{"compound": "rhombohedral InSbTe3", "space_group": "R3m, no. 160", "method": "r²SCAN+rVV10", "magnetic moment per atom [μB/atom]": 0.0}